First-principles data

K2TlAsF6 in R3 by MS-PBEl => mean electron mass 0.92 m_e
Ca3GeO5 in P-43m by DFT (r2SCAN) => mean electron mass 0.43 m_e
Li2GaRhO4 in P2/m by hybrid DFT (HSE06) => mean electron mass 1.01 m_e
Sr3SSe2 in P-3m1 by HISS => mean electron mass 0.38 m_e